Computed values

* ScIr3B in Pm-3m, along: 1 0 0: DFT-r2SCAN ideal tensile strength along ⟨100⟩ 43.2 GPa, ε at σ_max in tension 24 %
* FeIr₃ in I4̄3m, along: 1 0 0: DFT-r2SCAN ideal tensile strength along ⟨100⟩ 35.5 GPa, ε at σ_max in tension 16 %